When an N atom (bonded to 1 Si at 1.83 Å and 3 Ga at 1.93 to 1.96 Å; 3.1 Å from the defect's centre; 0.7 Å into the GaN from the interface at the N face (000-1) of GaN) at an N dangling bond (backed by three Ga) with O in place of the N (charge 0; 1.1 Å into the GaN from the interface at the N face (000-1) of GaN) in a stack of SiO2 on polar-face GaN is calculated with HSE06 ΔSCF (remark: atoms' shifts narrowly missed their lab check; one small model of the interface), the N 1s BE shift (reference: mean line position inside defect-free GaN) is 0.25 eV.
When an N atom (in C6H18N3Si; bonded to 2 C and Si, and to Si of the surface; N-C 1.49 to 1.50 Å, N-Si 2.02 Å, N-surface Si 1.81 Å) of reacted SiH(NMe2)3 (split into C6H18N3Si (on N and Si) and H (on N)) on clean β-Si3N4(0001) surface (coverage 0.67 per nm²) is calculated with r2SCAN ΔSCF on r2SCAN+rVV10 geometries (remark: not checked against measurements; the surface is metastable, as it has a lower form; other products may be lower), the N 1s CLS (ref.: N bonded to 2 C and Si in SiH(NMe2)3 gas) is 1.84 eV, the N 1s core-electron binding-energy shift excluding final-state relaxation, relative to N coordinated by 2 C and Si in gas-phase SiH(NMe₂)₃ is 3.26 eV and the ΔEFS, final-state part of the N 1s CLS referenced to N bound to 2 C and Si in gaseous HSi(NMe2)3 is -1.42 eV.
When a complex of a Ca dopant on a Ga site and interstitial Li (Ca_Ga–Li_i) in wurtzite GaN (charge 0, atom: N with 1 Li at 1.85 Å, 3 Ga at 1.93 to 1.94 Å and 1 Ca at 2.23 Å, 1.9 Å from the defect) is calculated with HSE06 ΔSCF on r2SCAN geometries (remark: such values missed their lab check), the binding-energy shift of the N 1s photoemission peak from its position in the defect-free material is -0.62 eV.
When an N atom (in C12H29N3Ta; bonded to C and Ta) of the adsorbed product of the step O-H* + Ta(NtBu)(NEt2)3 → O-Ta(NtBu)(NEt2)2* + HNEt2 on hydroxylated monoclinic ZrO2(001) surface (7.5 bridging OH/nm²) (coverage 0.93 per nm²) is calculated with PBEsol ΔSCF on r2SCAN+rVV10 geometries (remark: not checked against measurements; the product may have lower forms), the core-level N 1s binding-energy shift (relative to N bonded to C and Ta in gaseous Ta(NtBu)(NEt2)3) is -0.30 eV.
When an N atom (bonded to 2 Si at 1.73 to 1.77 Å and 1 Ga at 1.92 Å; 2.5 Å from the defect's centre; 1.2 Å into the amorphous Si3N4 from the interface at the Ga face (0001) of GaN) at an N vacancy (charge -1; 3.4 Å into the amorphous Si3N4 from the interface at the Ga face (0001) of GaN) in a stack of Si3N4 on the polar faces of GaN is calculated with HSE06 ΔSCF (remark: atoms' shifts narrowly missed their lab check; one small model of the interface; includes this model's interface dipole), the N 1s BE shift (reference: mean line position inside defect-free GaN) is -0.90 eV.
When a complex of a Si dopant on a B site and a Si dopant on a B site (Si_B–Si_B) in hexagonal BN (at the measured lattice, charge 0, atom: N with 1 B at 1.43 Å and 2 Si at 1.64 to 1.75 Å, 1.6 Å from the defect) is calculated with HSE06 ΔSCF on r2SCAN geometries (remark: such values missed their lab check), the binding-energy shift of the N 1s photoemission peak from its position in the defect-free material is -0.70 eV.